Computed values

| formula | system | method | remark | activation energy from the adsorbed state [eV] | TS energy relative to separated reactants [eV] |
|---|---|---|---|---|---|
| non-crystalline HfO2 with 6.7 surface OH groups per square nanometer | reaction Si2H6 → SiH3* + SiH3*, simulation cell cross-section 1.19 nm² | rev-vdW-DF2//r2SCAN+rVV10 | r2SCAN+rVV10 missed its lab check on barriers; one patch of a glass that a learned potential made; other bonds change too | 0.79 | 0.29 |